Calculated properties

Q: What does ωB97M-V/SMD//B3LYP-D4 give for the aqueous-phase reaction of F⁻ with SiH<sub>2</sub>(SiH<sub>3</sub>)-SiH<sub>3</sub> (Si cluster model) that breaks the Si-Si bond (6 extra explicit H2O, [etchant] = 1 M, associative pathway) (remark: this method missed its lab check; no saddle was found, so a constrained structure stands in for it)?
A: The electronic energy of TS2 (Si–Si bond cleavage) relative to separated reactants is 49.4 kJ/mol and the relative electronic energy of TS3 (Si–O bond forming, separated reactants = 0) is 53.4 kJ/mol.

Task: estimate the ωB97M-V/SMD//B3LYP-D4 result for the aqueous cleavage of the Si-Ge bond of SiH-Ge at a corner of a ten-atom cage cut from silicon and capped with H, as on a (111) face, with Si elsewhere (a cluster model of SiGe) by F⁻ (3 extra explicit H2O, [etchant] = 1 M, associative pathway) (remark: this method missed its lab check; no saddle was found, so a constrained structure stands in for it).
Answer: electronic energy of TS2 (Si-Ge bond cleavage) relative to the separated reactants 17.2 kJ/mol and relative electronic energy of TS3 (Si–O bond forming, separated reactants = 0) 21.3 kJ/mol